We ran r2SCAN+U on trigonal MnBa3Sb2O6 [P-3m1, trigonal] (temp. 300 K) and found that its cubic forces at classical thermal displacements percent of harmonic is 24, its four phonon percent of heat carrying phonons scattering is 8 and its tunnelling percent of conductivity is 11.
We ran r2SCAN meta-GGA on olivine-type ZnTm2S4 (temp. 300 K) and found that its cubic forces at classical thermal displacements percent of harmonic is 20, its four phonon percent of heat carrying phonons scattering is 7 and its tunnelling percent of conductivity is 4.
When BaTb2ZnO5 [Pnma] (at 300 K) is calculated with r2SCAN meta-GGA, the cubic forces at classical thermal displacements percent of harmonic is 15, the four phonon percent of heat carrying phonons scattering is 7 and the tunnelling percent of conductivity is 15.
We ran r2SCAN meta-GGA on melilite-type ZnBa2Ge2O7 (temp. 600 K) and found that its cubic forces at classical thermal displacements percent of harmonic is 23, its four phonon percent of heat carrying phonons scattering is 22 and its tunnelling percent of conductivity is 34.
We ran r2SCAN+rVV10 on monoclinic NdKGeS4 [P21, monoclinic] (temp. 600 K) and found that its cubic forces at classical thermal displacements percent of harmonic is 26, its four phonon percent of heat carrying phonons scattering is 19 and its tunnelling percent of conductivity is 33.
We ran r2SCAN+rVV10 on Rb2TiP2 [Ibam] (at 300 K) and found that its cubic forces at classical thermal displacements percent of harmonic is 20, its four phonon percent of heat carrying phonons scattering is 12 and its tunnelling percent of conductivity is 8.
We ran r2SCAN meta-GGA on rhombohedral Al2CaSb2O7 [R32, rhombohedral] (temp. 600 K) and found that its cubic forces at classical thermal displacements percent of harmonic is 23, its four phonon percent of heat carrying phonons scattering is 14 and its tunnelling percent of conductivity is 13.
When trigonal ordered Mg0.5Hg0.5S [P3m1, trigonal] (temp. 300 K) is calculated with r2SCAN meta-GGA, the cubic forces at classical thermal displacements percent of harmonic is 27, the four phonon percent of heat carrying phonons scattering is 29 and the tunnelling percent of conductivity is 3.
We ran r2SCAN+U on tetragonal WCrBa2O6 [I4/mmm, tetragonal] (temp. 600 K) and found that its cubic forces at classical thermal displacements percent of harmonic is 23, its four phonon percent of heat carrying phonons scattering is 18 and its tunnelling percent of conductivity is 17.
We ran r2SCAN+rVV10 on Gd2Cl3 [C2/m] (at 600 K) and found that its cubic forces at classical thermal displacements percent of harmonic is 30, its four phonon percent of heat carrying phonons scattering is 11 and its tunnelling percent of conductivity is 7.
When CaO2 [Pna21] (at 300 K) is calculated with r2SCAN meta-GGA, the cubic forces at classical thermal displacements percent of harmonic is 24, the four phonon percent of heat carrying phonons scattering is 8 and the tunnelling percent of conductivity is 5.
We ran r2SCAN meta-GGA on Ca2Cu3O5 [Cmmm] (at 300 K) and found that its cubic forces at classical thermal displacements percent of harmonic is 18, its four phonon percent of heat carrying phonons scattering is 15 and its tunnelling percent of conductivity is 11.
When Li2MgGeO4 [Pmn21] (at 300 K) is calculated with r2SCAN meta-GGA, the cubic forces at classical thermal displacements percent of harmonic is 18, the four phonon percent of heat carrying phonons scattering is 4 and the tunnelling percent of conductivity is 2.
We ran r2SCAN meta-GGA on monoclinic Ni4B3 (temp. 600 K) and found that its cubic forces at classical thermal displacements percent of harmonic is 24, its four phonon percent of heat carrying phonons scattering is 11 and its tunnelling percent of conductivity is 14.
When Sr5(O2)(PO4)3 [P63/m] (at 300 K) is calculated with r2SCAN meta-GGA, the cubic forces at classical thermal displacements percent of harmonic is 14, the four phonon percent of heat carrying phonons scattering is 16 and the tunnelling percent of conductivity is 32.
We ran r2SCAN+rVV10 on Hg3BeTe4 [P-43m] (at 300 K) and found that its cubic forces at classical thermal displacements percent of harmonic is 24, its four phonon percent of heat carrying phonons scattering is 34 and its tunnelling percent of conductivity is 16.
When Li5AlO4 [Pmmn] (at 300 K) is calculated with r2SCAN meta-GGA, the cubic forces at classical thermal displacements percent of harmonic is 19, the four phonon percent of heat carrying phonons scattering is 5 and the tunnelling percent of conductivity is 8.
We ran r2SCAN meta-GGA on Ca3Ti2O7 [Cmc21] (at 300 K) and found that its cubic forces at classical thermal displacements percent of harmonic is 14, its four phonon percent of heat carrying phonons scattering is 8 and its tunnelling percent of conductivity is 32.
When CuZn2(PO4)2 [P-1] (at 300 K) is calculated with r2SCAN meta-GGA, the cubic forces at classical thermal displacements percent of harmonic is 14, the four phonon percent of heat carrying phonons scattering is 7 and the tunnelling percent of conductivity is 4.
We ran r2SCAN meta-GGA on monoclinic Fe2Ba2LiN3 [C2/c, monoclinic] (temp. 600 K) and found that its cubic forces at classical thermal displacements percent of harmonic is 29, its four phonon percent of heat carrying phonons scattering is 9 and its tunnelling percent of conductivity is 15.
We ran r2SCAN meta-GGA on double perovskite Ca3TeO6 (temp. 600 K) and found that its cubic forces at classical thermal displacements percent of harmonic is 20, its four phonon percent of heat carrying phonons scattering is 24 and its tunnelling percent of conductivity is 38.
When tetragonal BeZn3Se4 [I-42m, tetragonal] (temp. 600 K) is calculated with r2SCAN meta-GGA, the cubic forces at classical thermal displacements percent of harmonic is 28, the four phonon percent of heat carrying phonons scattering is 23 and the tunnelling percent of conductivity is 2.
We ran r2SCAN+rVV10 on tetragonal Ga2SiTe [I-42d, tetragonal] (temp. 600 K) and found that its cubic forces at classical thermal displacements percent of harmonic is 25, its four phonon percent of heat carrying phonons scattering is 18 and its tunnelling percent of conductivity is 2.
We ran r2SCAN+U on CoF2 [P42/mnm] (at 600 K) and found that its cubic forces at classical thermal displacements percent of harmonic is 30, its four phonon percent of heat carrying phonons scattering is 21 and its tunnelling percent of conductivity is 10.
When tetragonal Cu3PS4 [I-42m, tetragonal] (temp. 300 K) is calculated with r2SCAN meta-GGA, the cubic forces at classical thermal displacements percent of harmonic is 22, the four phonon percent of heat carrying phonons scattering is 16 and the tunnelling percent of conductivity is 4.
When Zn3GaAlSe6 [R3] (at 300 K) is calculated with r2SCAN meta-GGA, the cubic forces at classical thermal displacements percent of harmonic is 19, the four phonon percent of heat carrying phonons scattering is 8 and the tunnelling percent of conductivity is 2.
When monoclinic SnSi2O6 [C2/c, monoclinic] (temp. 600 K) is calculated with r2SCAN meta-GGA, the cubic forces at classical thermal displacements percent of harmonic is 19, the four phonon percent of heat carrying phonons scattering is 15 and the tunnelling percent of conductivity is 9.
We ran r2SCAN+rVV10 on CsYHgSe3 [Cmcm] (at 300 K) and found that its cubic forces at classical thermal displacements percent of harmonic is 23, its four phonon percent of heat carrying phonons scattering is 14 and its tunnelling percent of conductivity is 9.
When monoclinic AlYTe2 [Pm, monoclinic] (temp. 600 K) is calculated with r2SCAN+rVV10, the cubic forces at classical thermal displacements percent of harmonic is 25, the four phonon percent of heat carrying phonons scattering is 14 and the tunnelling percent of conductivity is 5.
We ran r2SCAN+U on monoclinic MnCoY2O6 [P21/c, monoclinic] (temp. 300 K) and found that its cubic forces at classical thermal displacements percent of harmonic is 14, its four phonon percent of heat carrying phonons scattering is 5 and its tunnelling percent of conductivity is 7.
We ran r2SCAN meta-GGA on Cu2ZnO4 [I41/a] (at 300 K) and found that its cubic forces at classical thermal displacements percent of harmonic is 16, its four phonon percent of heat carrying phonons scattering is 6 and its tunnelling percent of conductivity is 4.
We ran r2SCAN meta-GGA on L21 SnMnCo2 (temp. 300 K) and found that its cubic forces at classical thermal displacements percent of harmonic is 15, its four phonon percent of heat carrying phonons scattering is 9 and its tunnelling percent of conductivity is 2.